DFT results

Compound & Symmetry & Case & Method & Remark & Result \\
\hline
FeGa$_2$Al$_6$ & P$\bar{6}$2m, no. 189 & - & HSE06 hybrid DFT & - & volume 15.7 Å³/atom \\
CoPt$_2$Cu$_2$ & P$\bar{3}$m1, no. 164 & +1.2% axial strain in the [0001] direction & PBEsol+DMFT & - & largest lasting moment of a d shell in the paramagnet 1.747 μB; largest instantaneous moment of a d shell 1.929 μB \\
Mo$_2$IrPt$_5$ & Amm2, no. 38 & (001) biaxial strain, ε = +1% & DFT (PBEsol) & - & volume 15.0 Å³/atom \\
FeRu$_5$Si$_4$ & P4/mmm, no. 123 & - & DFT-LDA & not the ground state & spin polarisation near the Fermi level -1.58 %; largest spin moment on one atom 2.771 μB \\